Simulation summary

| formula | case | theory | remark | result |
|---|---|---|---|---|
| dehydroxylated α-quartz SiO2(0001) with siloxane bridges | etch step (*O)2SiF2 + HF(g) + H2O(g) → (*O)SiF3 + *OH + H2O(g) (HF breaking the Si-O back bond, with H2O as the proton's relay; once the site has reacted with 2 HF), 1.44 nm² cell | r2SCAN+rVV10 | one edge is a state of the slab's back | highest occupied level of the slab (before the step, relative to vacuum) -8.85 eV; lowest unoccupied level of the slab (before the step, relative to vacuum) -2.51 eV; highest occupied level of the slab (after the step, with any gaseous product gone, relative to vacuum) -8.64 eV |
| H-covered Ge(110) with one adatom bound to each topmost Ge | etch step (*Ge)(*GeH)Ge(OH)2 + H2O(g) → (*GeH)Ge(OH)3 + *GeH (H2O breaking the Ge-Ge back bond; once the site has reacted with 1 H2O), 1.36 nm² cell | r2SCAN+rVV10 | its k-points omit Γ, so the gap may be too wide | highest occupied level of the slab (before the step, relative to vacuum) -5.01 eV; lowest unoccupied level of the slab (before the step, relative to vacuum) -2.98 eV |
| Si0.5Ge0.5(100)-(2×1), with one Cl on each dimer atom | etch step (*Ge)2(*GeCl)SiCl + H(g) → (*Ge)2SiHCl + *GeCl• (H• breaking the Si-Ge dimer bond, from the Si side), at a site with one Si that starts bonded to Cl at 2.04, Ge at 2.38, Ge at 2.39 and Ge at 2.46 Å, whose 2.46 Å bond breaks, 1.22 nm² cell | r2SCAN+rVV10 | its k-points omit Γ, so the gap may be too wide; one random arrangement of the alloy | highest occupied level of the slab (before the step, relative to vacuum) -6.30 eV; lowest unoccupied level of the slab (before the step, relative to vacuum) -4.82 eV |
| a-Si3N4 with 4.3 NH2/nm² and 4.3 NH/nm² | etch step (*N)2SiF2 + HF(g) + HF(g) → (*N)SiF3 + *NH + HF(g) (HF breaking the Si-N back bond, with a second HF as the proton's relay; once the site has reacted with 1 HF), at the Si that starts bonded to F at 1.59, F at 1.60, N at 1.71 and N at 1.73 Å, whose 1.71 Å bond breaks, 1.16 nm² cell | r2SCAN+rVV10 | its edge-sharing tetrahedra may be unusually reactive; one patch of a glass that a learned potential made; one site of one small amorphous model; the surface is metastable, as it has a lower form | highest occupied level of the slab (after the step, with any gaseous product gone, relative to vacuum) -5.07 eV; lowest unoccupied level of the slab (after the step, with any gaseous product gone, relative to vacuum) -1.16 eV; change in the cell's outward dipole (after the step, with any gaseous product gone, from the surface before the step) -0.06 e Å |